an isolated pair of neutral Ag and Hf atoms, lowest electronic state found, relative to the separate atoms
functional: scalar-relativistic ωB97M-V
remark: not checked against measurements
interatomic potential energy U(r) at r = 0.9 Å: 391.1 eV
interatomic potential energy U(r) at r = 1 Å: 238.7 eV

isolated neutral F–Ca atom pair, pair energy minus the sum of the isolated-atom energies, lowest state found
functional: scalar-relativistic r2SCAN
remark: not checked against measurements
interatomic potential energy U(r) at r = 0.9 Å: 49.37 eV
interatomic potential energy U(r) at r = 1 Å: 30.20 eV
interatomic potential energy U(r) at r = 1.1 Å: 18.17 eV
interatomic potential energy U(r) at r = 1.2 Å: 9.907 eV
interatomic potential energy U(r) at r = 1.3 Å: 4.048 eV
interatomic potential energy U(r) at r = 1.4 Å: -0.016 eV

isolated neutral Pd–Cd atom pair, pair energy minus the sum of the isolated-atom energies, lowest state found
functional: scalar-relativistic ωB97M-V
remark: not checked against measurements
interatomic potential energy U(r) at r = 0.35 Å: 8606.2 eV
interatomic potential energy U(r) at r = 0.4 Å: 5914.4 eV
interatomic potential energy U(r) at r = 0.45 Å: 4251.7 eV
interatomic potential energy U(r) at r = 0.5 Å: 3155.5 eV
interatomic potential energy U(r) at r = 0.6 Å: 1801.7 eV
interatomic potential energy U(r) at r = 0.7 Å: 1027.9 eV

isolated neutral Se–Mo atom pair, pair energy minus the sum of the isolated-atom energies, lowest state found
functional: scalar-relativistic r2SCAN
remark: not checked against measurements
interatomic potential energy U(r) at r = 2.2 Å: -3.174 eV

isolated neutral C–Ba atom pair, pair energy minus the sum of the isolated-atom energies, lowest state found
functional: scalar-relativistic r2SCAN
remark: not checked against measurements
interatomic potential energy U(r) at r = 1 Å: 62.06 eV
interatomic potential energy U(r) at r = 1.1 Å: 37.83 eV
interatomic potential energy U(r) at r = 1.2 Å: 22.41 eV
interatomic potential energy U(r) at r = 1.3 Å: 12.76 eV
interatomic potential energy U(r) at r = 1.4 Å: 6.723 eV
interatomic potential energy U(r) at r = 1.5 Å: 2.939 eV

isolated neutral B–Cr atom pair, pair energy minus the sum of the isolated-atom energies, lowest state found
functional: scalar-relativistic r2SCAN
remark: not checked against measurements
interatomic potential energy U(r) at r = 0.8 Å: 52.54 eV
interatomic potential energy U(r) at r = 0.9 Å: 29.82 eV
interatomic potential energy U(r) at r = 1 Å: 17.13 eV
interatomic potential energy U(r) at r = 1.1 Å: 9.894 eV
interatomic potential energy U(r) at r = 1.2 Å: 5.552 eV
interatomic potential energy U(r) at r = 1.3 Å: 2.830 eV

isolated neutral Mg–S atom pair, pair energy minus the sum of the isolated-atom energies, lowest state found
functional: scalar-relativistic CCSD(T)
remark: not checked against measurements
interatomic potential energy U(r) at r = 0.125 Å: 9831.7 eV
interatomic potential energy U(r) at r = 0.15 Å: 7235.0 eV
interatomic potential energy U(r) at r = 0.2 Å: 4238.9 eV
interatomic potential energy U(r) at r = 0.25 Å: 2663.3 eV
interatomic potential energy U(r) at r = 0.3 Å: 1779.3 eV
interatomic potential energy U(r) at r = 0.35 Å: 1257.4 eV

isolated neutral In–I atom pair, pair energy minus the sum of the isolated-atom energies, lowest state found
functional: scalar-relativistic ωB97M-V
remark: not checked against measurements
interatomic potential energy U(r) at r = 0.8 Å: 743.9 eV
interatomic potential energy U(r) at r = 0.9 Å: 475.3 eV
interatomic potential energy U(r) at r = 1 Å: 301.4 eV
interatomic potential energy U(r) at r = 1.1 Å: 192.5 eV
interatomic potential energy U(r) at r = 1.2 Å: 124.8 eV
interatomic potential energy U(r) at r = 1.3 Å: 82.18 eV

isolated neutral K–Cu atom pair, pair energy minus the sum of the isolated-atom energies, lowest state found
functional: scalar-relativistic PBE0
remark: not checked against measurements
interatomic potential energy U(r) at r = 0.5 Å: 1047.8 eV
interatomic potential energy U(r) at r = 0.6 Å: 556.0 eV
interatomic potential energy U(r) at r = 0.7 Å: 306.4 eV
interatomic potential energy U(r) at r = 0.8 Å: 180.3 eV
interatomic potential energy U(r) at r = 0.9 Å: 112.0 eV
interatomic potential energy U(r) at r = 1 Å: 71.67 eV

isolated neutral Zr–Ag atom pair, pair energy minus the sum of the isolated-atom energies, lowest state found
functional: scalar-relativistic Hartree-Fock
remark: not checked against measurements
interatomic potential energy U(r) at r = 1.3 Å: 55.53 eV
interatomic potential energy U(r) at r = 1.4 Å: 37.08 eV
interatomic potential energy U(r) at r = 1.5 Å: 25.16 eV
interatomic potential energy U(r) at r = 1.6 Å: 17.32 eV
interatomic potential energy U(r) at r = 1.8 Å: 8.524 eV
interatomic potential energy U(r) at r = 2 Å: 4.064 eV

an isolated pair of neutral Be and Cd atoms, lowest electronic state found, relative to the separate atoms
functional: scalar-relativistic ωB97M-V
remark: not checked against measurements
interatomic potential energy U(r) at r = 1.5 Å: 6.919 eV
interatomic potential energy U(r) at r = 1.6 Å: 5.071 eV
interatomic potential energy U(r) at r = 1.8 Å: 2.642 eV
interatomic potential energy U(r) at r = 2 Å: 1.336 eV
interatomic potential energy U(r) at r = 2.2 Å: 0.647 eV
interatomic potential energy U(r) at r = 2.4 Å: 0.292 eV

isolated neutral K–Zn atom pair, pair energy minus the sum of the isolated-atom energies, lowest state found
functional: scalar-relativistic ωB97M-V
remark: not checked against measurements
interatomic potential energy U(r) at r = 3 Å: 0.175 eV
interatomic potential energy U(r) at r = 3.25 Å: 0.038 eV

isolated neutral Ar–Os atom pair, pair energy minus the sum of the isolated-atom energies, lowest state found
functional: scalar-relativistic ωB97M-V
remark: not checked against measurements; lacks spin-orbit coupling, which matters here
interatomic potential energy U(r) at r = 1.6 Å: 11.50 eV
interatomic potential energy U(r) at r = 1.8 Å: 5.176 eV
interatomic potential energy U(r) at r = 2 Å: 2.517 eV
interatomic potential energy U(r) at r = 2.2 Å: 1.537 eV
interatomic potential energy U(r) at r = 2.4 Å: 0.875 eV
interatomic potential energy U(r) at r = 2.6 Å: 0.516 eV

an isolated pair of neutral Al and Pd atoms, lowest electronic state found, relative to the separate atoms
functional: scalar-relativistic r2SCAN
remark: not checked against measurements
interatomic potential energy U(r) at r = 0.2 Å: 10782.3 eV
interatomic potential energy U(r) at r = 0.25 Å: 6611.4 eV
interatomic potential energy U(r) at r = 0.3 Å: 4345.5 eV
interatomic potential energy U(r) at r = 0.35 Å: 3026.0 eV
interatomic potential energy U(r) at r = 0.4 Å: 2160.5 eV
interatomic potential energy U(r) at r = 0.45 Å: 1549.8 eV

isolated neutral H–Co atom pair, pair energy minus the sum of the isolated-atom energies, lowest state found
functional: scalar-relativistic CCSD(T)
remark: not checked against measurements
interatomic potential energy U(r) at r = 0.05 Å: 5399.2 eV
interatomic potential energy U(r) at r = 0.07 Å: 3413.1 eV
interatomic potential energy U(r) at r = 0.1 Å: 2018.5 eV
interatomic potential energy U(r) at r = 0.125 Å: 1423.3 eV
interatomic potential energy U(r) at r = 0.15 Å: 1054.5 eV
interatomic potential energy U(r) at r = 0.2 Å: 628.5 eV

an isolated pair of neutral Ne and Kr atoms, lowest electronic state found, relative to the separate atoms
functional: scalar-relativistic ωB97M-V
remark: the same calculation in r2SCAN missed its lab check on noble gases' repulsion below 80 eV
interatomic potential energy U(r) at r = 1.6 Å: 8.940 eV
interatomic potential energy U(r) at r = 1.8 Å: 4.476 eV
interatomic potential energy U(r) at r = 2 Å: 2.165 eV
interatomic potential energy U(r) at r = 2.2 Å: 1.014 eV
interatomic potential energy U(r) at r = 2.4 Å: 0.457 eV
interatomic potential energy U(r) at r = 2.6 Å: 0.195 eV